With HSE06, we obtain for ordered Mg0.2Cd0.8O(0 0 1) surface (I4/m) (thickness t = 6.9 Å) an electron affinity of 3.86 eV.
Calculations on a 2D form of ordered ReS0.5Se0.5Te (P-1) (3 monolayers) with optB88-vdW yield an electron affinity of 4.16 eV.
With HSE06, we obtain for In2GaNSb2(11-20) surface (P3m1) (thickness t = 6.2 Å) (remark: doubtful: this k-mesh is coarse for a metal) an electron affinity of 4.36 eV.
With PBEsol, we obtain for the (010) surface of Ga2Al3P4As (Imm2) (7.8 Å film) an electron affinity of 4.37 eV.
Calculations on CsTlTe(11-20) surface (P3m1) (thickness t = 7.5 Å) with TASK yield an electron affinity of 0.92 eV.
Calculations on AgTlO2(11-20) surface (R-3m) (thickness t = 12.0 Å) with r2SCAN yield an electron affinity of 5.26 eV.
Calculations on Cs2NiCl5(1 0 0) surface (I4mm) (thickness t = 7.2 Å) with r2SCAN yield an electron affinity of 5.64 eV.
Calculations on a (1 1 0)-oriented surface of MoO2 (molybdenum(IV) oxide) (Fm-3m) (thickness t = 8.7 Å) with HSE06 yield an electron affinity of 2.89 eV.
With LDA, we obtain for Ba2PdPH(0 1 0) surface (P21/m) (thickness t = 6.6 Å) an electron affinity of 2.11 eV.
Calculations on Al6P5Sb(1 0 0) surface (C2) (thickness t = 17.7 Å) with r2SCAN+D3(BJ) yield an electron affinity of 4.39 eV.
Calculations on a 2D form of Mg2CoBr6 (P-31m) (2 monolayers) with vdW-DF2 yield an electron affinity of 5.76 eV.
With v2-sregTM, we obtain for rock salt strontium polonide(0 0 1) surface (thickness t = 10.1 Å) an electron affinity of 2.57 eV.
Calculations on ordered In0.4Ga0.4Al0.2N(1 0 0) surface (C2) (thickness t = 3.7 Å) with PBEsol yield an electron affinity of 3.89 eV.
With HISS+SOC, we obtain for RbLiGeF6(11-20) surface (P312) (thickness t = 7.8 Å) an electron affinity of 2.64 eV.
Calculations on the (110) surface of Pb4GeTe5 (I4) (21.3 Å film) with rev-vdW-DF2 yield an electron affinity of 3.57 eV.
With r2SCAN, we obtain for NaCuZrTe3(0 0 1) surface (Pnma) (thickness t = 5.4 Å) an electron affinity of 4.06 eV.
With PBEsol, we obtain for HfV2O6(1 1 0) surface (C2/m) (thickness t = 12.9 Å) an electron affinity of 4.57 eV.
Calculations on the (110) surface of LiCl (F-43m) (3.8 Å film) with PBEsol yield an electron affinity of 1.77 eV.
With r2SCAN, we obtain for a sheet of ZrS2 an electron affinity of 5.23 eV.
With HSE06, we obtain for the (010) surface of ZnGaSnSb3 (Imm2) (8.9 Å film) an electron affinity of 4.35 eV.
Calculations on Fr2TlRhF6(1 1 0) surface (Fm-3m) (thickness t = 6.5 Å) with TM yield an electron affinity of 2.27 eV.
With HISS+SOC, we obtain for the (11-20) surface of MgPb3S2Se2 (R3m) (10.3 Å film) an electron affinity of 4.20 eV.
Calculations on the (111) surface of antifluorite Mg2Ge (Fm-3m) (14.7 Å film) with r2SCAN yield an electron affinity of 2.60 eV.
Calculations on Cs5AgBr4(1 1 0) surface (I4/mmm) (thickness t = 14.5 Å) with PBEsol yield an electron affinity of 1.79 eV.
With r2SCAN, we obtain for Sc4O5(0 0 1) surface (I4/m) (thickness t = 4.3 Å) an electron affinity of 2.59 eV.
Calculations on a (11-20) surface slab of InAl2NAs2 (slab thickness of about 8 Å, indexed in the ordered cell, As atoms nearest the surface replaced with Sb) with PBEsol+D3(BJ)-ATM+SOC yield an electron affinity of 4.20 eV.
Calculations on the (11-20) surface of TlCdSbBr6 (P312) (7.1 Å film) with r2SCAN yield an electron affinity of 3.67 eV.
With MS-B86bl, we obtain for Ca3CrN3(0 0 1) surface (Cmcm) (thickness t = 12.5 Å) an electron affinity of 2.59 eV.
With HSE06+D3(BJ), we obtain for a 2D form of Zr3S2Se4 (C2/m) (3 monolayers) an electron affinity of 5.10 eV.
With mBEEF, we obtain for CdZn2STe2(11-20) surface (P3m1) (thickness t = 8.5 Å) an electron affinity of 3.79 eV.
Calculations on Rb2TiCl4Br2(1 0 1) surface (I4/mmm) (thickness t = 11.7 Å) with HISS yield an electron affinity of 3.97 eV.
Calculations on SrMnTeO6(11-20) surface (P312) (thickness t = 5.1 Å) with HSE06 yield an electron affinity of 4.64 eV.